Calculated properties

crystal & symmetry & system & method & remark & result \\
\hline
MgO & Fm-3m & Ga on Mg's site & hybrid DFT (HSE06) & a lower state may be missing; a further charge may be stable; this method missed its lab check & most positive stable charge state 1 e; lowest stable net charge -1 e \\
cubic boron arsenide (BAs) & F$\bar{4}$3m, #216 & intrinsic stacking fault on (111), at a hole carrier density n$_h$ of 2×10^20 cm^-3 & PBEsol on r²SCAN geometries & not checked against measurements & planar fault energy 28.0 mJ/m² \\
cubic ruthenium aluminide (RuAl) & Pm$\bar{3}$m, #221 & aluminum-site molybdenum (Mo$_{\mathrm{Al}}$) & RPBE + defect scattering theory & not checked against measurements & dilute-limit defect resistivity per at.% 4.90 μΩ cm per at.% \\
N on O's site in amorphous Ga-Zn oxide (Ga:Zn = 5:1) & - & at an O site originally bonded to Ga at 1.90 Å, Ga at 1.92 Å, Zn at 2.01 Å, Zn at 2.12 Å, Fermi level at the conduction band minimum, against ½N2 and ½O2 & HSE06 (relaxed in HSE06) & a learned potential made the glass; not checked against measurements, and a related check on crystals missed; one site in one model & E^f (q = +1) 6.28 eV; E^f (q = 0) 4.90 eV; E^f (q = -1) 3.13 eV \\